Computed values

We ran HSE on intermetallic Sr2Cu in Pnma and found that its density of states N(E) averaged over approximately E_F ± 0.4 eV is 0.696 states/eV per atom. When intermetallic Pt5Cu4 (100) in I4/mmm (12.1 Å film) is calculated with MACE-MPA-0 (machine-learned potential), the surface energy is 1.6 J/m^2. When a (110) film of MnCoPtGa (about 8 Å thick, with Fe for the outermost Co) is calculated with SOGGA, the net spin moment is 1.3 μ_B/atom. We ran r²SCAN on intermetallic MgTi5Ni6 in C2/m and found that its a-axis lattice constant is 7.396 Å, its lattice parameter b is 12.68 Å and its cell length c is 4.225 Å. When intermetallic Ag4CuIn (11-20) in P3m1 (7.3 Å film) is calculated with HSE, the computed band gap is 0.0 eV. We ran TASK on Ti2Si3C5 in Cm (remark: doubtful) and found that its hole eff. mass (directional harmonic avg.) is 0.826 m_0. We ran OFR2 on a neutral interstitial hydrogen atom (H_i) in SnHfSi2O8 in Cmmm (48-atom cell) and found that its computed largest spacing between adjacent energy levels near the Fermi level is 2.917 eV and its computed HOMO-LUMO energy gap ΔE_HL is 0.000 eV. We ran HSE on the (010) face of strontium calcium oxide Sr5CaO6 in C2/m (5.4 Å film) and found that its computed band gap is 2.1 eV. When RbTlZn2Sb2 in P-3m1 is calculated with GGA-PBEsol, the ΔH_f is -0.2 eV atom⁻¹. We ran r²SCAN on neutral antisite scandium on the selenium sublattice (Sc_Se) (site 1 of 3) in Sc5TeSe5 in P-1 (33-atom cell) and found that its average outward displacement of the defect's nearest neighbors is 0.142 Å and its largest displacement of a host atom is 0.183 Å. We ran DFT-LDA on tin-site aluminum (Al_Sn) (site 1 of 2) in Sn2Ge9Si in P3m1 (1 in 8) (remark: doubtful) and found that its total magnetization of the cell is 0.000 μB and its maximum local spin moment is 0.000 μB. We ran r²SCAN on the rubidium potassium nitride RbKN6 in I422 and found that its hole eff. mass (directional harmonic avg.) is 1.714 m_0, its arithmetic mean of the Voigt and Reuss shear moduli is 11.79 GPa, its Young's modulus (Voigt–Reuss–Hill average) is 30.19 GPa, its energy of mixing ΔE_mix (reference states: KN3 and RbN3, both in space group I4/mcm) is 5.160 meV atom⁻¹, its ν_H is 0.280 and its aggregate compressional wave velocity V_P is 3.947 km s⁻¹. When a neutral interstitial nitrogen atom (N_i) in Zr5Sb3P in P6_3/mcm (36-atom cell, from the pure elements) is calculated with r2SCAN+SOC (remark: doubtful: it includes the strain energy of another functional's geometry), the formation energy is 0.4 eV. We ran HSE on a neutral Te vacancy (site 1 of 4) in MgBeCd2Te4 in Cm (48-atom cell, from the pure elements) (remark: doubtful: it includes the strain energy of another functional's geometry) and found that its formation energy is 3.3 eV. We ran HLE17 on nickel-site platinum (Pt_Ni) in strontium nickel fluoride SrNi2F6 in P-31m (1 in 6) and found that its total magnetization of the cell is 12 μB and its maximum local spin moment is 1.716 μB. When intermetallic Cu7Al3 (110) in C2/m (3.6 Å film) is calculated with GGA-PBEsol, the density of states N(E) averaged over approximately E_F ± 0.2 eV is 0.473 states/eV per atom.